Computed values

At the r2SCAN+rVV10 level, Ruddlesden–Popper Sr3Ti2O7 [I4/mmm] shows a bulk modulus B of 159 GPa.